Within GGA-PBEsol, rhombohedral Ta3Nb3Zn2 (space group No. 148) (superlattice with a 2 + 2 repeat) is found to have a ΔH_f of 0.04 eV/atom.
Within EAM (force field), tetragonal TiPd2 (space group No. 139) (remark: doubtful: it relaxed to a cell whose proportions differ from the given one's by over 8%) is found to have an average volume per atom of 16.3 Å3/atom.
Within GGA-PBEsol, In3Ga3As2Sb4 (space group C222) (2 + 2 superlattice) is found to have an electronic DOS in a window of about ±0.4 eV centered on the Fermi energy of 0.414 states/eV per atom.
Within r²SCAN, trigonal Ti3Mn3O (space group No. 162) (superlattice with a 2 + 2 repeat) is found to have a net magnetization of 1.33 μ_B/atom.
Within MS1, orthorhombic FeCoZnSi (space group No. 51) (superlattice with a 2 + 2 repeat) is found to have an electronic DOS in a window of about ±0.4 eV centered on the Fermi energy of 0.415 states/eV per atom, a near-E_F spin polarization of 8.33 % and a largest local magnetic moment (spin contribution) of 0.554 μ_B.
Within HSE, Ag4Si2TeSSe4 (space group Pmc21) (2 + 2 superlattice) is found to have an average volume per atom of 25.3 Å3/atom.
Within mBJ, rhombohedral CuAgAl2O4 (space group No. 166) (superlattice with a 1 + 1 repeat) (remark: doubtful) is found to have a hole effective mass (harmonic mean over directions) of 8.059 m_e.
trigonal NiSnSb2 (space group No. 156) was studied in MACE-MPA-0 (machine-learned potential), where its ΔH_f equals 0.07 eV/atom.
HfLi2Au2Hg (space group Cm) was studied in PET-MAD-S 1.6 (machine-learned potential), where its average volume per atom equals 17.9 Å3/atom.
Within r²SCAN, orthorhombic RuCo (space group No. 51) is found to have an electronic DOS in a window of about ±0.4 eV centered on the Fermi energy of 1.069 states/eV per atom, a near-E_F spin polarization of 2.49 % and a largest local magnetic moment (spin contribution) of 1.532 μ_B.
tetragonal CoNi (space group No. 129) (superlattice with a 4 + 4 repeat) was studied in LDA (VWN), where its electronic DOS in a window of about ±0.4 eV centered on the Fermi energy equals 1.333 states/eV per atom, its near-E_F spin polarization equals -53.77 % and its largest local magnetic moment (spin contribution) equals 1.628 μ_B. When CoNi (Fm-3m) is measured, the ordered moment is 1.8 μB (for Co, neutron diffraction).
Within r²SCAN, rhombohedral Zr3Ta3AlIr (space group No. 146) (superlattice with a 1 + 1 repeat) is found to have a ΔH_f of -0.32 eV/atom.
Within evGW@r2SCAN, SnGeSe4 (space group P2221) (2 + 2 superlattice) is found to have a strong optical absorption onset E_onset at 10 μm⁻¹ of 3.323 eV, a reflectance R at λ = 589 nm of 20.59 %, a real part of the complex refractive index at 589 nm of 2.661, a k at 589 nm of 0.000, a real part of the complex refractive index at 193 nm of 2.091 and a k at 193 nm of 2.134.
3R-niobium disulfide was studied in rev-vdW-DF2, where its elastic stiffness constant C33 equals 53.69 GPa, its elastic stiffness constant C44 equals 10.52 GPa and its ν_H equals 0.278.
Within BEEF-vdW, hexagonal MnCrB4 (space group No. 191) (superlattice with a 2 + 2 repeat) is found to have an electronic DOS in a window of about ±0.4 eV centered on the Fermi energy of 0.530 states/eV per atom, a near-E_F spin polarization of 27.68 % and a largest local magnetic moment (spin contribution) of 1.839 μ_B.
orthorhombic Fe4CoIr7 (space group No. 65) was studied in r²SCAN (remark: not the ground state; doubtful), where its ΔH_f equals -0.01 eV/atom.